Calculated properties

* orthorhombic BaCaGa₄O₈ (#44), antisite Ca on the Ba sublattice (CaBa): r²SCAN with HSE06 band edges emission width at 300 K (electron capture at charge +1) 0.77 eV